Calculated properties

DFT (PBEsol) gives SnZn2F6 (space group #189) an effective mass of electrons of 0.48 m_0.
MS2 gives zinc-blende Sn0.5Ge0.5 (remark: doubtful: it includes the strain energy of another functional's geometry) an E_f of 0.03 eV/atom.